Calculated properties

crystal & space group & functional & result \\
\hline
Ni₄CoNb & F4̄3m & r²SCAN & bare plasma frequency ω_pl 2.26 eV; RMS Fermi velocity 2.50 ×10⁵ m/s; ρ_0λ product 25.9 ×10⁻¹⁶ Ω m²; charge-current spin polarization P_j 37 % \\
Ag2ReF7 & C2/c & r²SCAN & atomic volume 14.0 Å^3/atom \\
KYbMo2O8 & Pbcn & r²SCAN & opposite-spin valence band edge below the VBM 0.14 eV; width of the fully spin-polarized energy window above the CBM 2.95 eV \\
Pd₅NiSc₆ & Immm & r²SCAN & calculated energy gap 0.00 eV \\